Simulation summary

According to rev-vdW-DF2, the band of the umbrella of CH3 bonded to Si (2 modes per cell) at the reacting site after the step SiMe3(NMe2) → SiMe3* + NMe2* on bare (0001)-oriented β-Si3N4 surface (1.5 nm² per periodic cell) (remark: not checked against measurements; the product may have lower forms) has an infrared intensity (per cell, field normal to the surface) of 11 km/mol.
According to r2SCAN, an O atom (bonded to 2 In and 1 Ga; 2.79 Å from the defect) at interstitial H (charge -1; as H on metal; nearest metals In at 1.9 Å, In at 2.0 Å, Ga at 2.7 Å, In at 3.1 Å and Zn at 3.2 Å) in amorphous 2:3:1 indium-gallium-zinc oxide (remark: not checked against measurements; a learned potential made the glass; usually not the lowest form at this charge; includes a lasting rearrangement of the glass; without the cell's charged background, about 0.2 eV higher per unit of positive charge; with the core hole its sign may differ) has an initial-state O 1s binding-energy shift (relative to its element's mean in the defect-free film) of -0.09 eV and an initial-state O 1s binding-energy shift (relative to the same atom without the defect) of -0.06 eV.
At the rev-vdW-DF2 level, the surface reaction SiHCl3_ad → SiHCl2_ad + Cl_ad on Si-terminated TaSi2(10-12) in the presence of 7.9 coadsorbed Br per nm² (slab cell with a surface area of 1.53 nm²) (remark: this method missed its lab check on clean surfaces' barriers; the surface itself rearranges; the layer rearranges into a lower form than its reference; the layer rearranges into a higher form than its reference, and a lower one may exist; the layer has a lower arrangement that the search missed; may include a further rebuilding of the surface; only an estimate, as no saddle converged) shows a reverse activation barrier from the separately adsorbed products of 1.30 eV.
According to r2SCAN, an In atom (bonded to 7 O; to 6 O without the defect; 2.60 Å from the defect) at interstitial H (charge -1; as a hydroxyl; nearest metals In at 2.6 Å, In at 2.6 Å, In at 2.6 Å, Ga at 2.8 Å and In at 2.9 Å) in amorphous In-Ga oxide (In:Ga = 2:1) (remark: such values missed their lab check, which had only other elements; a learned potential made the glass; it may ionize in a larger cell; metals trap two of the electrons, and in HSE06 such forms are almost never as stable as charge +1) has a quadrupole coupling C_Q of ¹¹⁵In of -149 MHz and a field-gradient asymmetry η of 0.45.
At the r²SCAN on HSE06 geometries level, the Au_Si-In_Si complex in diamond cubic Si in #227 (-1 charge state, S = 1/2, symmetry close to Cs) shows a net spin on all the Au atoms of 0.16 electrons, a net spin on all the In atoms of 0.01 electrons and a net spin on all the Si atoms of 0.83 electrons.
According to ωB97M-V//ωB97X-D3(BJ), an intermediate of the gas-phase ligand exchange Co(Me-amd)2 + BH3 → CoH(Me-amd) + BH2N(C(CH3)(NCH3))(CH3) (quartet, with both the old and the new bonds; Me-amd: N,N'-dimethylacetamidinate) (remark: not checked against measurements) has an enthalpy at 298 K relative to the separated reactants of -227.9 kJ/mol.
At the harmonic transition-state theory on RPBE//rev-vdW-DF2 level, CH3CH(CH3)OH(ads) → CH3C(CH3)OH(ads) + H(ads) on Me-amd-precovered (2.5 nm⁻²) Rh(111) (1.57 nm² cell, Me-amd: N,N'-dimethylacetamidinate) (remark: may be too fast, as any rise to the separated fragments isn't counted; the reactant is unbound in this method, so this means little) shows a log10 of the forward rate constant in s⁻¹ (200 °C) of -5.4, a log10 of the forward rate constant in s⁻¹ (300 °C) of -2.2 and a log10 of the forward rate constant in s⁻¹ (400 °C) of 0.0.
According to PBEsol on HSE06 geometries, the Mo_In-V_In complex in cubic In2O3 (charge +1, spin 1/2, on the In site with 6 O at a mean 2.18 Å and the In site with 6 O at a mean 2.19 Å, about C1 symmetry, nucleus: In with 6 O at 2.11 to 2.27 Å, 2.22 Å from the atom with the most spin) (remark: this charge is never the stable one; the isotropic part lacks core polarization) has an isotropic ¹¹⁵In hyperfine coupling a of -93.6 MHz and an axial ¹¹⁵In hyperfine coupling b (A∥ = a + 2b) of -2.37 MHz.
At the r2SCAN level, a Ga atom (bonded to 4 O; 2.90 Å from the defect) at an O vacancy holding two H (charge 0; as two H on metals; the missing O was bonded to 3 Ga; nearest metals Ga at 1.9 Å, Ga at 2.3 Å, Ga at 2.4 Å, Ga at 2.9 Å and Ga at 3.0 Å) in a-InGaO (In:Ga = 1:2) (remark: such values missed their lab check; a learned potential made the glass) shows a quadrupole coupling C_Q of ⁷¹Ga of 20.6 MHz and a field-gradient asymmetry η of 0.89.
According to G0W0@ωB97X-D3(BJ)//ωB97X-D3(BJ), gaseous APTES (name: (3-aminopropyl)triethoxysilane) has a binding energy of occupied level 1 (counted from the highest, with levels of like energy grouped) of 9.1 eV, a binding energy of occupied level 2 (counted from the highest, with levels of like energy grouped) of 10.3 eV, a binding energy of occupied level 3 (counted from the highest, with levels of like energy grouped) of 10.5 eV, a binding energy of occupied level 4 (counted from the highest, with levels of like energy grouped) of 10.9 eV, a binding energy of occupied level 5 (counted from the highest, with levels of like energy grouped) of 11.2 eV and a binding energy of occupied level 6 (counted from the highest, with levels of like energy grouped) of 11.4 eV.
According to HSE06, Be_Al in wurtzite AlN in #186 (charge 0, spin 1/2, about C3v symmetry, nucleus: Al with 4 N at 1.87 to 1.90 Å, 1.89 Å from the atom with the most spin, mean of 3 alike) (remark: the isotropic part lacks core polarization) has an isotropic ²⁷Al hyperfine coupling a of -27.3 MHz and an axial ²⁷Al hyperfine coupling b (A∥ = a + 2b) of 1.04 MHz.
At the r²SCAN+rVV10 level, the polar Pca2₁ phase of Hf0.5Zr0.5O2 with 6.25 cat.% Sr and compensating vacancies on 3.12% of O sites ((111) epitaxial film, +2% biaxial strain, alloy modeled by one Hf15Zr15Sr2O62 SQS, polarization reversal of 32 formula units along the lowest path found without constraints) shows a volume per cation site (at the transition state) of 34.54 Å³ and a calculated band gap (at the transition state) of 4.31 eV.
At the ωB97X-D3(BJ) level, the reactant complex of the gas-phase protolysis Sc(NH2)Cl2 + NH3 → Sc(NH2)2Cl + HCl (singlet) shows a Sc-Cl distance (bond that the reaction breaks) of 2.33 Å, a Sc-Cl Mayer bond order (bond that the reaction breaks) of 0.96, a H-N distance (bond that the reaction breaks) of 1.02 Å, a H-N Mayer bond order (bond that the reaction breaks) of 0.96, a Sc-N distance (bond that the reaction forms) of 2.28 Å and a Sc-N Mayer bond order (bond that the reaction forms) of 0.39.
According to r²SCAN+rVV10, the band of the Si-O stretch of OH bonded to Si (2 modes per cell) at the reacting site before the step O-Ru(EtCp)* + N2H4 → O-Ru(NHNH2)* + EtCpH (earlier: Ru(EtCp)(dmpd) binds at O-H and loses dmpd as Hdmpd; dmpd = 2,4-dimethylpentadienyl) on alpha-cristobalite SiO2 (101) surface carrying 4.9 × 10¹⁴ single silanols/cm² (1.6 nm² per periodic cell) (remark: such values missed their lab check in r2SCAN+rVV10) has a harmonic wavenumber (intensity-weighted mean) of 919 cm-1 and a harmonic wavenumber with D in place of H of 923 cm-1.
At the ωB97M-V//ωB97X-D3(BJ) level, the gas-phase addition MoO2(acac)2 + BCl3 → MoO(BCl2O)(acac)2Cl (acac: acetylacetonate) (remark: not checked against measurements) shows a transition-state enthalpy at 298 K (relative to the separated reactants, singlet path, step 1 of 2) of -8.6 kJ/mol.
At the HSE06 on r²SCAN geometries level, an O atom (bonded to 2 In and 1 Ga; 2.18 Å from the defect) at an O vacancy holding one H (charge -1; as H on metal; the missing O was bonded to 1 In and 3 Ga; nearest metals In at 1.5 Å, Ga at 1.7 Å, Ga at 2.1 Å, Ga at 2.7 Å and Ga at 3.0 Å) in a-InGaO (In:Ga = 1:1) (remark: such values missed their lab check; a learned potential made the glass; metals trap two of the electrons, and in HSE06 such forms are almost never as stable as charge +1; includes a lasting rearrangement of the glass; the sign means little, as η is near 1) shows a quadrupole coupling C_Q of ¹⁷O of -5.89 MHz.
According to rev-vdW-DF2//r²SCAN+rVV10, the reaction Hf(CH3COO)3* + F* + CH3COOH(g) → Hf(CH3COO)4* + HF(g) at a top Hf atom (originally bonded to 6 F) on (100) facet of HfF4 (1.52 nm² slab cell) (remark: not checked against measurements; a state may be metastable) has a reaction energy of the ligand's uptake of 0.96 eV.
At the TASK level, interstitial F near the interface of amorphous HfO2 on amorphous InGa3Zn2O8 (5.4 Å into the amorphous InGa3Zn2O8 from interface 1, bonded to 1 Ga at charge +1, bonded to 2 Zn at charge -1) (remark: one site in one model; a metastable level in HSE06; includes a wider rearrangement of the stack; involves a charge at which the stack's own anions bond to each other; the defect moves or rebonds away from this site; the same calculation in HSE06 missed its lab check) shows a transition level above valence band of amorphous InGa3Zn2O8 (+1/0) of 1.55 eV.
According to TASK on r²SCAN geometries, MgZnO2 (Pmc21) with Si on 12.5% of the Mg sites (2.6×10²¹ cm⁻³) (ordered alloy, periodic array of neutral dopants, at the undoped r2SCAN lattice, no spin-orbit coupling) (remark: the same calculation in HSE06 missed its lab check) has a rise of the absorption edge (undoped host with as many electrons in rigid bands) of 2.138 eV, an optical effective mass (undoped host with as many electrons in rigid bands) of 0.762 m_e and a unscreened plasma energy (undoped host with as many electrons in rigid bands) of 3.09 eV.
At the harmonic transition-state theory on optB88-vdW//rev-vdW-DF2 level, the reaction SiCl4* → SiCl3* + Cl* on Si-terminated tetragonal MoSi2(112) precovered with 8.1 CO per nm² (1.24 nm² cell) (remark: the same calculation in rev-vdW-DF2 missed its lab check on clean surfaces' barriers; the layer has a lower arrangement that the search missed; the surface itself rearranges; counts from the reactant's rearranged layer; the top may be too high, as its layer is in a higher form than the reactant's; may include a further rebuilding of the surface; may be too fast, as any rise to the separated fragments isn't counted) shows a log10 of the reaction probability per collision from the gas (300 °C, if the layer doesn't block it) of -7.8.
At the harmonic transition-state theory on rev-vdW-DF2 level, the reaction Cu(Me-amd)* → Cu* + Me-amd* on Al-terminated θ-CuAl2(001) precovered with 15.7 Al per nm² (1.46 nm² cell, Me-amd: N,N'-dimethylacetamidinate) (remark: this method missed its lab check on clean surfaces' barriers; the surface itself rearranges; an adsorbed state may be short-lived; may be too fast, as any rise to the separated fragments isn't counted) shows a log10 of the forward rate constant in s⁻¹ (200 °C) of 8.1, a log10 of the forward rate constant in s⁻¹ (300 °C) of 8.9 and a log10 of the forward rate constant in s⁻¹ (400 °C) of 9.4.
According to HSE06, F on O's site next to Nb on Hf's site in monoclinic HfO2 in P21/c (in its lowest form at each charge) (remark: not checked against measurements) has a relaxation volume (charge 0) of 1.8 Å³.
According to HSE06, the Al_Ga-F_i complex in alpha-GaN (charge 0, spin 1/2, about Cs symmetry, nucleus: F with 1 Al at 1.72 Å, part of the defect, 2.1 Å from the atom with the most spin) (remark: this charge is never the stable one; in a test radical the isotropic part was over 25% off the all-electron value) has an isotropic ¹⁹F hyperfine coupling a of 418 MHz and an axial ¹⁹F hyperfine coupling b (A∥ = a + 2b) of 153 MHz.
According to r²SCAN-D4//ωB97X-D3(BJ), the TiCl3⁻ channel of dissociative electron attachment to gaseous TiCl3(hmds), with loss of neutral hmds (hmds: bis(trimethylsilyl)amido) (remark: not checked against measurements) has a thermochemical threshold energy at 0 K of 1.94 eV.
According to RPBE, diffusion of the interstitial H along the coincidence interface of Al3Sc(111) with Ti(0001) (coincidence lattice with 1:4 surface cells, θ = 0°, ε(Ti) = -1.6%, -1.6%) (remark: the same calculation in r2SCAN missed its lab check; an idealized interface) has a segregation energy from the same defect in bulk Al3Sc (negative if bound) of -1.34 eV.
At the r²SCAN+rVV10 level, a shorted metal-ferroelectric-metal structure of Pca2_1 ZrO2(001) with W(110) as top and bottom electrodes (8 cation planes thick, bcc W strained to fit the film, abrupt single-domain model, polarization counted from cubic fluorite, with 1/2 O removed and 1/2 N added for each outermost cation at its top interface, polarized toward the top interface, at the interface that the polarization points toward) (remark: not checked against measurements) shows a greatest height of the film's O beyond its outermost cations of 0.46 Å.
At the r²SCAN ΔSCF on r²SCAN+rVV10 geometries level, an F atom (bonded to Ti of the surface; one of 2 alike) of reacted NF3 (split into NO (with O from the slab, with no bond to the surface) and 3 × F (on Ti)) on anatase TiO2(001) hydroxylated to 4.7 terminal OH groups/nm² (coverage = 0.78/nm2) (remark: its lab check passed, but had no case like this; the real surface's full reconstruction is left out; other products may be lower) shows a core-level F 1s binding energy (from the vacuum level of the adsorbate-free surface, calibrated to one measured line) of 689.95 eV.
At the r2SCAN level, an O atom (bonded to 2 In, 1 Ga and 1 Zn; to 3 In and 1 Ga without the defect; 2.03 Å from the defect) at an O vacancy holding two H (charge 0; as two H on metals; the missing O was bonded to 2 Ga and 1 Zn; nearest metals Ga at 1.6 Å, Ga at 2.1 Å, Zn at 2.1 Å, Ga at 3.2 Å and In at 3.5 Å) in amorphous 10:1:1 indium-gallium-zinc oxide (remark: such values missed their lab check; a learned potential made the glass; includes a lasting rearrangement of the glass) shows a quadrupole coupling C_Q of ¹⁷O of -2.37 MHz and a field-gradient asymmetry η of 0.89.
At the PBEsol on r²SCAN+rVV10 geometries level, a vacuum-separated Hf0.5Zr0.5O2 (100) slab containing 6 cation planes and constructed from the non-centrosymmetric orthorhombic structure (space group Pca2_1) (polar axis c, Hf and Zr in alternating planes, 1×2 cell, bare, doped with 2 Lu for Hf and 1 O vacancy per 51 Å² cell, dopants in the outermost cation layer at the face with the lower vacuum level before doping) (remark: the same calculation in r2SCAN+rVV10 missed its lab check; the doped film is only metastable; includes a rearrangement of a face with the dopants in the middle) shows a segregation energy from the film's middle (negative if favorable) of -0.300 eV per Lu.
At the RPBE on r²SCAN+rVV10 geometries level, a polar tetragonal (P4mm) PbZr0.5Ti0.5O3(001) slab between the (001) faces of two short-circuited gold electrodes (17 cation planes thick, ending in PbO, ordered alloy, fcc Au strained to fit the film, abrupt single-domain model) (remark: the same calculation in HSE06 missed its lab check) shows an electron barrier (interface that the polarization points away from) of 1.99 eV, an electron barrier (interface that the polarization points toward) of 0.86 eV, a hole barrier (interface that the polarization points away from) of 0.52 eV and a hole barrier (interface that the polarization points toward) of 1.65 eV.
According to RPBE ΔSCF on r²SCAN+rVV10 geometries, an F atom (in FS; bonded to S) of reacted SF4 (split into FS (on Ti) and 3 × F (on Ti)) on pristine TiN(100) (coverage = 0.86/nm2) (remark: its lab check passed, but had no case like this; other products may be lower) has a core-level F 1s binding energy (from the Fermi level, calibrated to one measured line) of 684.60 eV.
At the RPBE ΔSCF on r²SCAN+rVV10 geometries level, a surface Cu atom (bonded to 9 Cu, and to N of the adsorbate; 0.2 Å above the adsorbate-free surface's top heavy atom) beside intact adsorbed tBuNH2 on clean (111) surface of copper (coverage = 1.14/nm2) (remark: its lab check passed, but had no case like this) shows a core-level Cu 2p3/2 binding energy (from the Fermi level, calibrated to one measured line) of 932.52 eV and a core-level Cu 2p3/2 binding-energy shift (relative to the substrate's own line) of -0.29 eV.